Simulation summary

MnV3Ta2 [R-3m, #166], neutral vanadium vacancy (Vac(V)), 24-atom supercell | DFT (PBEsol) | maximum host-atom displacement Δr_max 0.132 Å
β-Mn2V2O7 [C2/m], neutral O vacancy (4-fold site), 33-atom cell | DFT (PBE) | maximum host-atom displacement Δr_max 0.567 Å
ordered LuTa0.5Nb0.5O4 [P2, #3], neutral O vacancy (V(O)) (site 1 of 4), 24-atom supercell | DFT (PBE) | maximum host-atom displacement Δr_max 0.107 Å
B2NP [P3m1, #156], neutral P-on-B antisite defect (P(B)) (4-fold site), 36-atom supercell | DFT (PBE) | maximum host-atom displacement Δr_max 0.217 Å
SnAlCuO4 [Imma, #74], neutral interstitial Cu (Cu(i)), 28-atom supercell | DFT (PBE) | maximum host-atom displacement Δr_max 0.505 Å
1T-TiSe2, neutral Li interstitial defect (Li(i)), 27-atom supercell | PBE+D3(BJ) | maximum host-atom displacement Δr_max 0.065 Å
PtTiSe2Te2 [Pm, #6], neutral interstitial Ti (Ti(i)), 24-atom supercell | PBE+D3(BJ) | maximum host-atom displacement Δr_max 2.967 Å
SnSiC2 [P3m1], neutral C vacancy (site 1 of 6), 36-atom cell | DFT (PBEsol) | maximum host-atom displacement Δr_max 0.155 Å
Ga2Al2GeO8 [C2/m], neutral O interstitial, 39-atom cell | DFT (r2SCAN) | maximum host-atom displacement Δr_max 0.577 Å
ZrNbO4 [P-4m2], neutral O vacancy (4-fold site), 24-atom cell | DFT (r2SCAN) | maximum host-atom displacement Δr_max 0.453 Å
Zn3BeO4 [I-42m, #121], neutral O vacancy (V(O)), 32-atom supercell | DFT (PBEsol) | maximum host-atom displacement Δr_max 0.358 Å
Pt3Sc2Si2 [Pbam, #55], neutral interstitial Si (Si(i)), 28-atom supercell | DFT (PBE) | maximum host-atom displacement Δr_max 0.459 Å
MoSiC2 [P63mc], neutral C interstitial, 32-atom cell | DFT (PBEsol) | maximum host-atom displacement Δr_max 0.689 Å
TeSe5 [P1, #1], neutral H interstitial defect (H(i)), 36-atom supercell | PBE+D3(BJ) | maximum host-atom displacement Δr_max 0.476 Å
ordered Sn0.5Ge0.5S0.5Se0.5 [R3m, #160], neutral interstitial Sn (Sn(i)), 28-atom supercell | DFT (r2SCAN) | maximum host-atom displacement Δr_max 1.433 Å
hexagonal NbB2, neutral N interstitial defect (N(i)), 24-atom supercell | DFT (r2SCAN) | maximum host-atom displacement Δr_max 0.297 Å
GeBi3SbTe7 [P3m1, #156], neutral interstitial Sb (Sb(i)), 36-atom supercell | rVV10 | maximum host-atom displacement Δr_max 0.459 Å
Al [Fm-3m], neutral C interstitial, 36-atom cell | DFT (r2SCAN) | maximum host-atom displacement Δr_max 0.066 Å
Mo [Im-3m], neutral N interstitial, 32-atom cell | DFT (r2SCAN) | maximum host-atom displacement Δr_max 0.354 Å
InN, neutral H interstitial defect (H(i)), 36-atom supercell | DFT (r2SCAN) | maximum host-atom displacement Δr_max 0.220 Å
AlBP2 [R3m, #160], neutral Li interstitial defect (Li(i)), 28-atom supercell | DFT (PBEsol) | maximum host-atom displacement Δr_max 0.085 Å
ordered CdS0.5Se0.5 [R-3m, #166], neutral interstitial Cd (Cd(i)), 28-atom supercell | DFT (PBEsol) | maximum host-atom displacement Δr_max 0.464 Å
ordered Hg0.5Zn0.5S [P63mc, #186], neutral Cu interstitial defect (Cu(i)), 32-atom supercell | DFT (PBEsol) | maximum host-atom displacement Δr_max 0.174 Å
NbSi2 [P3212, #153], neutral Si vacancy (V(Si)), 27-atom supercell | DFT (r2SCAN) | maximum host-atom displacement Δr_max 0.101 Å
WTaTiN3 [P3m1, #156], neutral O interstitial defect (O(i)), 24-atom supercell | DFT (r2SCAN) | maximum host-atom displacement Δr_max 0.630 Å
HfGeSi2O8 [C2, #5], neutral O vacancy (V(O)) (2-fold site), 24-atom supercell | DFT (PBEsol) | maximum host-atom displacement Δr_max 0.325 Å
Al3N2P [P3m1], neutral Li interstitial, 24-atom cell | DFT (PBE) | maximum host-atom displacement Δr_max 0.104 Å
Zn3SSeTe [P3m1, #156], neutral interstitial S (S(i)), 36-atom supercell | DFT (r2SCAN) | maximum host-atom displacement Δr_max 0.932 Å
GaBAs2 [R3m], neutral Ga-on-As antisite (next to 1 B), 28-atom cell | DFT (PBE) | maximum host-atom displacement Δr_max 0.180 Å
tetragonal MoSrO4, neutral interstitial O (O(i)), 24-atom supercell | DFT (r2SCAN) | maximum host-atom displacement Δr_max 0.606 Å
alpha-LiSiNO, neutral interstitial Li (Li(i)), 32-atom supercell | DFT (PBE) | maximum host-atom displacement Δr_max 0.983 Å
thenardite (Na2SO4) [Fddd], neutral O interstitial, 28-atom cell | DFT (PBE) | maximum host-atom displacement Δr_max 0.705 Å